Formula & Symmetry & System & Theory & Result \\
\hline
Br$_4$NbOTl & C2 & - & rVV10 & volume 27.5 Å³/atom \\
NiSi$_2$Y & R$\bar{3}$m & - & hybrid DFT (HSE06) & density of states within about 0.2 eV of the Fermi level 0.245 states/eV per atom; mean Fermi velocity 7.789 10⁵ m/s \\
ZrSi2N4 & R3m & on the lattice of ZrGe2N4 & rVV10 & calculated smallest direct gap 1.812 eV \\
ordered BaMg$_{1.5}$Cd$_{0.5}$Sb$_2$ & C222 & - & TASK & electron effective mass 0.32 m_e \\
Ag$_2$Al$_2$Mg & C2/m & +1.2% equibiaxial strain in (001) & hybrid DFT (HSE06) & volume 17.9 Å³/atom \\
Ruddlesden–Popper O$_7$Sr$_3$Ti$_2$ & - & - & hybrid DFT (HSE06) & calculated smallest direct gap 3.750 eV \\
Cl$_5$Fr$_2$OW & I4mm & (001)-plane biaxial strain: +3%, cell clamped out of plane & HSE12 & energy relative to the unstrained cell 3.365 meV/atom; mean in-plane stress, positive in tension 0.464 GPa \\
CdCs$_2$S$_2$ & Ibam & - & hybrid DFT (HSE06) & calculated band gap 3.27 eV \\